compound	space group	system	theory	remark	result
zinc-blende gallium phosphide	F-43m	P vacancy, spin-polarized, total moment 1 μB at charge state -2 and 0 μB at charge state -3	DD-r2SCAN	one charge is never the lowest (negative U); the same atoms are lower as another defect	triple acceptor level (2−/3−) above Ev 2.07 eV; triple acceptor level (2−/3−) below Ec 0.28 eV
hafnon (hafnium silicate)	-	Au in an interstitial position	r2SCAN with HSE06 band edges	a lower state may be missing; spin-orbit coupling matters here, and is left out; less sure for a partly filled d or f shell; the carriers may be the host's own; an unsure finite-size correction; the host's gap may be too narrow	triple donor level (3+/2+) above Ev 1.11 eV; triple donor level (3+/2+) below Ec 6.13 eV
bixbyite indium oxide	Ia-3	Os on the In site, 6-coordinate In site, mean In–O bond length 2.18 Å, spin-only moments 2 μB (charge +3) and 3 μB (charge +2), charge +3 in a higher-lying local minimum	HSE	the host itself traps this carrier about as well	triple donor level (3+/2+) above Ev 0.32 eV; triple donor level (3+/2+) below Ec 2.29 eV
Aurivillius-phase strontium bismuth tantalate	Cmc2_1	Ce on the Sr site	G0W0@r2SCAN + r2SCAN relaxation energies	less sure for a partly filled d or f shell; the host's gap is unsure; a doubtful quasiparticle; not converged with the cell's size; not checked against measurements	double donor level (2+/+) above Ev 1.89 eV
3R-MoS2	R3m	Rh on Mo's site	G0W0@r2SCAN + r2SCAN+rVV10 relaxation energies	less sure for a partly filled d or f shell; a doubtful quasiparticle; not converged with the cell's size; not checked against measurements	acceptor level (0/−) above Ev 0.67 eV
rhombohedral barium titanate	R3m	Mo on the Ba site	HSE	a charge may not be stable; less sure for a partly filled d or f shell; the host's gap is unsure	double donor level (2+/+) above Ev 2.62 eV; double donor level (2+/+) below Ec 1.53 eV
monoclinic hafnium oxide	-	O vacancy complexed with Ba on the Hf site, at the O site with 3 Hf neighbors (average distance 2.08 Å), spin moment 1 μB in the +1 charge state and 0 μB in the 0 charge state	DD-r2SCAN	one charge is never the lowest (negative U)	donor level (+/0) above Ev 1.16 eV; donor level (+/0) below Ec 5.42 eV
cristobalite-like germanium diselenide	I-42d	Cu on the Ge site	DD-RSH-CAM	less sure for a partly filled d or f shell; a charge may not be stable; this method missed its lab check	triple donor level (3+/2+) above Ev 0.30 eV; triple donor level (3+/2+) below Ec 2.56 eV
wurtzite GaN	P63mc	Al on Ga's site next to P on N's site, net spin 1 μB at charge +1 and 0 μB at charge 0	r²SCAN	the pair isn't bound at some charges; one charge would lose its carrier to a band; depends on the cell's size; this method missed its lab check	donor level (+/0) above Ev -0.08 eV; donor level (+/0) below Ec 2.44 eV
monoclinic zirconia	P2_1/c	Sr on the Zr site complexed with C on the O site, most stable geometry for each charge state	DD-r2SCAN	its two charges lie on unlike sites or axes; not checked against measurements	acceptor level (0/−) above Ev 3.59 eV; ∂(ε(0/-1) − E_VBM)/∂P 30 meV/GPa; d(EC − ET)/dp, 0/-1 level -28 meV/GPa
cubic La2O3	Ia-3	interstitial Pd	HSE	a lower state may be missing; less sure for a partly filled d or f shell; r2SCAN misplaces the host's 4f levels; the host's gap may be too narrow; this method missed its lab check	transition level (4+/2+) above Ev 0.99 eV; transition level (4+/2+) below Ec 3.95 eV
β-Si3N4	P63/m	Ge on Si's site next to Hf on Si's site, net spin 1 μB at charge -1 and 0 μB at charge -2, in a metastable form at charge -2	DD-r2SCAN	one charge is never the lowest (negative U)	double acceptor level (−/2−) above Ev 5.75 eV; double acceptor level (−/2−) below Ec 1.20 eV
diamond-cubic germanium	Fd-3m	Ga substitutional complexed with a Ga substitutional, spin-polarized, total moment 1 μB at charge state -1 and 0 μB at charge state -2	HISS	the pair isn't bound at some charges; this method missed its lab check	double acceptor level (−/2−) above Ev 0.34 eV; double acceptor level (−/2−) below Ec 0.72 eV
quartz (silica)	P3_221	K in an interstitial position complexed with Ga on the Si site, most stable geometry for each charge state	r²SCAN	not checked against measurements	donor level (+/0) above Ev 0.03 eV
4H-SiC	P63mc	B on C's site next to Cl on C's site, in its lowest form at each charge	r²SCAN	not checked against measurements	double donor level (2+/+) above Ev 1.63 eV; ∂(ε(+2/+1) − E_VBM)/∂P 5 meV/GPa; d(EC − ET)/dp, +2/+1 level -2 meV/GPa
wurtzite AlN	P63mc	C on N's site next to Zn on Al's site, in its lowest form at each charge	DD-r2SCAN	the spin is unsure; not checked against measurements	acceptor level (0/−) above Ev 1.94 eV; ∂(ε(0/-1) − E_VBM)/∂P 3 meV/GPa; d(EC − ET)/dp, 0/-1 level 41 meV/GPa